Computed values

The reaction O-H* + (O)2WF4* → (O)3WF3* + HF (later ligand exchange; following O-H* + WF6 → O-WF5* + HF and then O-H* + O-WF5* → (O)2WF4* + HF; the grafted W is bonded to two O of the surface) on amorphous SiO2 with 4.1 OH/nm² (1.45 nm² supercell) was studied in r2SCAN+rVV10 (remark: may be largely strain; one patch of a glass that a learned potential made), where its ZPE correction to the reaction energy, with separated products as the final state equals -0.11 eV. Y3Cu4Ge4 (space group #71) (r²SCAN geometry, a < b < c setting) was studied in PBEsol + Boltzmann transport with a constant mean free path (remark: the same calculation in r2SCAN missed its lab check; so anisotropic that a polycrystal's value can lie far from the mean), where its single-band carrier concentration at 295 K from the absolute value of the mean RH equals 0.789 ×10²² cm⁻³ and its Hall mobility per nm of mean free path at 295 K equals 2.60 cm²/(V s). Within r2SCAN+rVV10, the reaction C2H5S* → C2H5* + S* at a full inhibitor layer of ethanethiol (bound by EtSH → C2H5S* + ½ H2; 6.1 per nm²) on clean (110) surface of tungsten (surface cell area 1.48 nm²) (remark: other bonds change too) is found to have a dTS(S–C) of the bond cleaved in the reaction of 2.20 angstrom, a lower bound on the imaginary frequency of the transition state of 325 cm-1 and a ΔZPE‡ of -0.06 eV. the reaction CH3C(CH3)OH* → CH3C(CH3)O* + H* on Co(0001) was studied in harmonic transition-state theory on optB88-vdW//rev-vdW-DF2 (remark: the same calculation in rev-vdW-DF2 missed its lab check on barriers), where its 200 °C forward rate constant, log10(k/s⁻¹) equals 7.2, its 300 °C forward rate constant, log10(k/s⁻¹) equals 8.2, its 400 °C forward rate constant, log10(k/s⁻¹) equals 9.0 and its log10 of the reverse reaction rate per site in s⁻¹ at unit coverages and 300 °C equals 0.6. Within r2SCAN, an O atom (bonded to 2 In and 2 Zn; 3.16 Å from the defect) at an O vacancy (charge +2; the missing O was bonded to 2 In and 1 Zn; nearest metals In at 2.1 Å, Zn at 2.2 Å, In at 2.3 Å, Zn at 2.9 Å and In at 2.9 Å) in amorphous In-Zn-O with In:Zn = 1:1 (remark: such values missed their lab check; a learned potential made the glass) is found to have a nuclear quadrupole coupling constant C_Q of ¹⁷O of -3.00 MHz and an EFG asymmetry parameter η of 0.85. the dissociation of adsorbed MoI into adsorbed Mo and I on Si-terminated tetragonal MoSi2(112) was studied in rev-vdW-DF2 (remark: this method missed its lab check), where its energy barrier for the surface reaction from the adsorbed initial state equals 0.79 eV. Within scalar-relativistic r2SCAN, the Cr–Ba pair (neutral atoms, isolated) (lowest-energy state found, μ > 0 for Ba(δ+) polarity) is found to have a dipole at 0.3 Å internuclear separation of 1.21 D, a dipole at 0.35 Å internuclear separation of 1.65 D, a dipole at 0.4 Å internuclear separation of -2.55 D, a dipole at 0.45 Å internuclear separation of 0.31 D, a dipole at 0.5 Å internuclear separation of -0.18 D and a dipole at 0.6 Å internuclear separation of -0.32 D. Within HSE06 on r2SCAN geometries, an In atom (bonded to 5 O; to 4 O without the defect; 2.41 Å from the defect) at interstitial H (charge -1; as a hydroxyl; nearest metals In at 2.4 Å, In at 2.5 Å, Zn at 2.6 Å, Zn at 2.8 Å and Ga at 3.1 Å) in amorphous InGaZnO4 of low density (5.24 g/cm³) (remark: such values missed their lab check, which had only other elements; a learned potential made the glass; metals trap two of the electrons, and in HSE06 such forms are almost never as stable as charge +1; includes a lasting rearrangement of the glass) is found to have a ¹¹⁵In quadrupole coupling C_Q (eQV_zz/h) of -219 MHz. Within transition-state theory on optB88-vdW//r2SCAN+rVV10, the reaction Ru(tmm)(CO)3 → Ru(tmm)(CO)2* + CO* (Ru(tmm)(CO)3 = tricarbonyl(trimethylenemethane)ruthenium) on Ru(0001)-(2×2)-O (0.25 ML, hcp sites) (lateral cell area 1.01 nm², under 10 Pa of gas) (remark: r2SCAN+rVV10 missed its lab check on sticking probabilities) is found to have an Ea(from adsorbed state, 250 °C) in the Arrhenius rate law of 0.35 eV, a base-10 logarithm of the unimolecular rate constant from the adsorbed state in s⁻¹ at 250 °C of 9.8, a log10 kr (reverse reaction, kr in s⁻¹) at 250 °C of 7.2 and a log10 of the site-normalized forward reaction rate in s⁻¹ at 250 °C, treating the reaction as irreversible of 4.2. Within r2SCAN, an In atom (bonded to 5 O and 1 H; to 6 O without the defect; 2.13 Å from the defect) at an O vacancy holding one H (charge +1; as H on metal; the missing O was bonded to 1 In and 2 Ga; nearest metals Ga at 1.8 Å, Ga at 2.2 Å, In at 2.5 Å, Ga at 2.8 Å and In at 3.6 Å) in amorphous In-Ga oxide (In:Ga = 1:1) (remark: such values missed their lab check, which had only other elements; a learned potential made the glass) is found to have a ¹¹⁵In quadrupole coupling C_Q (eQV_zz/h) of 245 MHz and an EFG asymmetry parameter η of 0.30. an adsorbed F monomer on the clean (001) surface of beta-Mo2N was studied in r2SCAN+rVV10 (remark: this method missed its lab check on barriers; the slab's magnetism may be an artefact), where its adatom migration barrier for hopping in the most favourable direction equals 0.361 eV. Ga_Ti in PZT 50/50 (space group #160) (using elemental reference phases for the atomic chemical potentials) was studied in rev-vdW-DF2 with HSE06 band edges (remark: not checked against measurements), where its E_form (EF at midgap) equals 4.19 eV and its preferred defect charge q with the electron chemical potential at mid-gap equals -1 e. Within rev-vdW-DF2, CH3C(C)OH* dissociation to CH3C(C)O* + H* at the (111) surface of iridium is found to have a dTS(O-H), breaking bond of 1.36 angstrom, an abs(ν_imag) at the TS, rigid slab of 1053 cm-1, a net Bader charge on the adsorbate in the activated complex of -0.12 e and a ZPE correction to the forward barrier of -0.17 eV. Within LC-ωPBE-D3(BJ)/SMD//B3LYP-D4, SiH(SiH3)2-SiH3 + HF + H3O⁺ (aqueous Si–Si cleavage, Si cluster model) (with 3 additional explicit waters, etchant as a preformed complex at 1 M, direct adduct-free alternative to the lowest pathway located) (remark: this method missed its lab check) is found to have a largest free energy barrier at 25 °C measured from the reactants or any preceding minimum of 162.3 kJ/mol. the gas-phase reaction [Ge(OiPr)2]2 → 2 Ge(OiPr)2 was studied in a collision-limit estimate on ωB97M(2)//PBE0-D3(BJ) (remark: not checked against measurements), where its log10 of the upper limit to the high-pressure-limit rate constant (s⁻¹) at 200 °C equals 10.1 and its log10 of the upper limit to the high-pressure-limit rate constant (s⁻¹) at 300 °C equals 12.0. The reaction N-H* + SiMe3Cl → N-SiMe2Cl* + CH4 (first ligand exchange) on β-Si3N4(0001) substrate with reactive-site densities of 6.0 NH2/nm² and 6.0 NH/nm² (1.50 nm² supercell) was studied in HSE06-D3(BJ)//r2SCAN+rVV10 (remark: not checked against measurements), where its pre-reaction adsorption energy, negative when bound equals -0.51 eV, its E(separated products) − E(separated reactants) equals -1.19 eV, its energy of reaction from isolated reactants to adsorbed products, before any product desorbs equals -1.36 eV and its energy required to desorb the gaseous product equals 0.17 eV. Within B3LYP-D4/C-PCM, Si–N bond rupture upon HF attack on the silicon nitride model compound SiF3-NHSiH3 in aqueous media (3 additional explicit water molecules, 1 M etchant, associative mechanism) (remark: this method missed its lab check; ωB97M-V's Si-N barriers are far below those from measured etch rates) is found to have a ΔG at 25 °C from the lower to the upper of the two points defining the ωB97M-V barrier of 42.2 kJ/mol. the reaction MoCl4* → MoCl3* + Cl* on Mo(321) was studied in RPBE//rev-vdW-DF2 (remark: it probably has a faster way to split; a reactant or product has no intact minimum; further bonds break past the saddle), where its energy barrier for the surface reaction from the adsorbed initial state equals 0.13 eV and its transition-state level on the energy profile, with the gas-phase reactant as zero equals -3.73 eV. tetragonal (P42/nmc) HfO2 with Al on 6.25% of the cation sites, Sc on 6.25% of the cation sites and compensating vacancies on 3.12% of the O sites (stress-free, one quasi-random Hf28Al2Sc2O62 cell) was studied in PBEsol (remark: not checked against measurements; the tetragonal cell is distorted, and is tetragonal only on average), where its smallest pseudocubic lattice constant equals 5.042 angstrom, its second-longest pseudocubic lattice parameter equals 5.060 angstrom and its longest pseudocubic lattice constant equals 5.125 angstrom. Within r2SCAN+rVV10, an O atom (bonded to C, and to Hf of the surface; O-C 1.28 Å, O-surface Hf 2.22 Å) of intact adsorbed W(CO)6 on monoclinic HfO2(-111) hydroxylated to 2.3 bridged and 2.3 terminal OH groups/nm² (adsorption density 0.76 nm⁻²) (remark: a bond of the surface opens) is found to have a perpendicular height above the outermost heavy atom of the adsorbate-free substrate of 0.6 angstrom. Within rev-vdW-DF2 on r2SCAN+rVV10 geometries, one Ar atom in Al2O3 (amorphous) (one amorphous cell, at its Al5O5 ring bottleneck, nearest atom 1.87 Å from the center in the gas-free matrix, minimum penetrant–matrix distance Ar–O 2.41 Å) (remark: not checked against measurements; a learned potential made the glass; bonds of the glass change) is found to have an ETS − E_gas for permeation (TS: highest point of the easiest path through the glass, gas: free-gas reference state) of 5.18 eV and a diffusion barrier (highest point on the lowest-barrier path through the glass, relative to the lowest-energy site) of 4.23 eV. The band of the symmetric Si-H stretch of SiH2 bonded to C and Si (one mode per cell) at the reacting site after the step SiH3CH3(g) → SiH2CH3* + H* (at an adatom and the nearest rest atom (bare Si and bare Si)) on clean Si(111)-2×2 with adatoms (1.5 nm² surface cell) was studied in PBEsol (remark: not checked against measurements; the product may have lower forms; rough, from few k-points), where its in-plane infrared intensity Ix + Iy per cell equals 78 km/mol. Si substituting for Sc at the Σ3 (112)[1-10] symmetric tilt grain boundary in L12 Al3Sc (number of solute atoms per unit GB area = 0.61 nm⁻²) was studied in r2SCAN, where its shortest Si–Sc interatomic distance equals 2.80 angstrom, its shortest Si–Al interatomic distance equals 2.80 angstrom, its Bader charge qB of the Si impurity equals -1.43 e and its segregation-induced normal expansion of the grain boundary, relative to the undecorated boundary equals 0.00 angstrom. Within HSE06 + transition-state theory with r2SCAN prefactors, an O vacancy in amorphous In-Ga-Zn oxide (In:Ga:Zn = 1:4:1) (174-atom sample no. 2) (remark: a learned potential made the glass; not checked against measurements) is found to have a log₁₀ Dq (cm² s⁻¹), q = +2, at 100 °C of -17.3, a log₁₀ Dq (cm² s⁻¹), q = +2, at 200 °C of -14.0, a log₁₀ Dq (cm² s⁻¹), q = +2, at 300 °C of -11.9 and a log₁₀ Dq (cm² s⁻¹), q = +2, at 400 °C of -10.4.